Within ωB97M-V//r²SCAN+rVV10, AlCl3 on the bare (10-10) surface of wurtzite ZnO (coverage 0.75 per nm², intact) (remark: not checked against measurements; counts from the monomer, though the vapour can be largely dimers) is found to have an adsorption energy (negative if bound) of -3.87 eV.